First-principles data

Crystal  Space group  Case  Functional  Result  experiment
Li1 O2 Sc1  I4$_{1}$/amd  -  DFT (r2SCAN)  formation energy from the elements -3.25 eV per atom  -
Ge1 O3 Zn1  Pnma  -  DFT (r2SCAN)  net magnetic moment μ 0.00 Bohr magnetons per atom  -
Er1 Pd1 Sb1  F-43m  -  DFT (r2SCAN)  shear modulus G 50 GPa; Young's modulus of elasticity 128 GPa  Young's modulus = 123 GPa (half-Heusler, polycrystal, PEM)
rock salt GaN  -  -  r2SCANh  calculated direct band gap 4.24 eV; density 7.49 g cm⁻³; decomposition energy ΔE$_{d}$ (compound minus competing phases) 477 meV atom⁻¹  GaN (P63mc): band gap = 3.39 eV (bulk); GaN (wurtzite, P63mc): density = 6.1 g/cm³ (300 K)
ordered Ca$_{2}$Hf$_{0.5}$Ti$_{0.5}$O$_{4}$  Pnnm  (112) face  DFT (r2SCAN)  specific surface energy 1.00 J m-2  -
α-Si$_{3}$N$_{4}$  -  Sc dopant on a Si site (Sc$_{\mathrm{Si}}$)  r2SCAN, against HSE06's band edges  position of the defect's donor level below E$_{CBM}$ 5.24 eV; acceptor CTL w.r.t. VBM 0.89 eV; distance of the deepest charge transition level from the closer band edge 0.89 eV; peak emission energy E$_{em}$ of the defect 4.64 eV; classical carrier capture barrier ΔE$_{b}$ 7.89 eV  -
L12 ScIr3  Pm-3m  -  r2SCAN+rVV10  shear modulus G 126 GPa; Young's modulus of elasticity 328 GPa  -
HoAsO4  I41/amd  -  DFT (r2SCAN)  shear modulus G 64 GPa; Young's modulus of elasticity 168 GPa  -